First-principles data

According to r2SCAN+rVV10, a Zr atom (in C9H17N2Zr; bonded to 2 N and 5 C, and to O of the surface) of reacted ZrCp(NMe2)3 (split into C9H17N2Zr (on O and Zn) and C2H6N (on Ga)) on bare amorphous InGaZnO4 (coverage 0.86 per nm²) (remark: one small patch, and a learned potential made the glass; other products may be lower) has a d_min(Zr–N) of 2.17 Å, a distance from Zr to its farthest bonded N neighbor of 2.18 Å, a d_min(Zr–C) of 2.52 Å, a distance from Zr to its farthest bonded C neighbor of 2.58 Å, a distance from adsorbate Zr to the bonded surface O atom of 1.89 Å and a vertical distance above the highest heavy atom of the adsorbate-free surface of 1.3 Å. At the r2SCAN+rVV10 level, a free-standing (110) film of 8 cation layers cut from polar orthorhombic (Pca21) Hf0.5Zr0.5O2 (polar axis c, Hf and Zr in alternate planes, with 3 × (O added as a peroxide) on each face per 37 Å² cell) (remark: not checked against measurements) shows a mean cation Bader charge QB in cation layer 7 from the higher-vacuum-level side of 2.67 e and a mean cation Bader charge QB in cation layer 8 from the higher-vacuum-level side of 2.61 e. According to r2SCAN-D4//ωB97X-D3(BJ), the protonolysis reaction Ir(CH₂CHCH₂)(CO)₃(g) + HCOOH(g) → Ir(HCOO)(CO)₃(g) + CH₃CHCH₂(g) (remark: the same calculation in ωB97M-V missed its lab check on activation energies) has an enthalpy of the singlet transition state relative to the separated reactants at 298 K of 71.1 kJ/mol. At the HSE06 on r2SCAN geometries level, a Ga atom (bonded to 4 O; 3.61 Å from the defect) at interstitial H (charge -1; as H on metal; nearest metals Zn at 1.7 Å, In at 2.0 Å, Zn at 2.4 Å, Ga at 3.2 Å and In at 3.2 Å) in amorphous In-Ga-Zn-O (In:Ga:Zn = 4:2:3) (remark: such values missed their lab check; a learned potential made the glass; usually not the lowest form at this charge) shows a C_Q (e²qQ/h) of ⁷¹Ga of 16.2 MHz.